formula & case & theory & stretched C-O bond length in the TS geometry (bond breaking) [Å] & magnitude of the imaginary frequency at the transition state in the rigid-slab approximation [cm^-1] & net QTAIM charge on the adsorbate in the transition state [e] & change in forward activation energy on including zero-point energy [eV] \\
\hline
reaction HCOOH* → HCO* + OH* on Ir(111) precovered with 2.5 Me-amd per nm² & 1.61 nm² cell, Me-amd: N,N'-dimethylacetamidinate & rev-vdW-DF2 & 1.95 & 226 & -0.71 & -0.02 \\